Simulation summary

The reaction Ta(NtBu)(NMe2)3 → C10H26N4Ta* + H* (by C-H scission; Ta(NtBu)(NMe2)3 = (tert-butylimido)tris(dimethylamido)tantalum) at a full inhibitor layer of aniline (bound by aniline → C6H6N* + ½ H2; 2.7 per nm²) on bare W(110) slab (simulation cell cross-section 1.48 nm²) was studied in r2SCAN+rVV10 (remark: an unconfirmed saddle; the inhibitors move aside, over an unknown barrier), where its Bader charge of the reacting W atom at the transition state equals 0.16 e, its Bader charge of the reacting C atom at the transition state equals 0.47 e and its Bader charge of the reacting H atom at the transition state equals -0.34 e.